Computed values

Pt4PbBi2Sb (Pmm2), +3% biaxial strain in the (001) plane, other dimensions held
functional: DFT-PBE
electronic density of states near the Fermi level (within about 0.2 eV): 0.509 states/eV per atom
half-trace of the in-plane stress tensor (compression negative): 6.080 GPa